Within LDA+U+SOC, stannite-type InMn2CuSe4 is found to have a magnetization M of 0.0 μ_B/atom.
Within PBEsol, tetragonal Al3CuFe2 [P4/mmm] (-1.5% uniaxial strain along [110]) is found to have a magnetization M of 0.1 μ_B/atom.
Within HSE06, orthorhombic MnBa2O3 [Immm] (on the lattice of Sr2MnO3) is found to have a magnetization M of 0.5 μ_B/atom.
Within PBEsol, Er2BiTe [R-3m] (at 4.5 GPa) is found to have a magnetization M of 1.3 μ_B/atom.
hexagonal SnV4N2Se [P-6m2] was studied in LDA+U, where its magnetization M equals 0.3 μ_B/atom.
Within r2SCAN+rVV10, trigonal MoTlLiF6 [P312] is found to have a magnetization M of 0.2 μ_B/atom.
L12 GaFe3 was studied in HSE06, where its magnetization M equals 2.0 μ_B/atom.
Measurements on unstrained MnB2 (AlB2 type, P6/mmm) find a saturation moment per atom of 0.0833 μB (bulk magnetic measurements). Within LDA, AlB2-type manganese diboride (+1.5% uniaxial strain along [1-100]) is found to have a magnetization M of 0.0 μ_B/atom.
Within r2SCAN, CdMoF6 [R-3] is found to have a magnetization M of 0.2 μ_B/atom.
Within BLYP, tetragonal Cd2TaTi [P4/mmm] is found to have a magnetization M of 0.3 μ_B/atom.
Within r2SCAN, FeGe2 [I4/mcm] (at 3 GPa) is found to have a magnetization M of 0.5 μ_B/atom.
Within PBEsol, rhombohedral Bi2RuLiO6 [R3] (remark: not the ground state) is found to have a magnetization M of 0.3 μ_B/atom.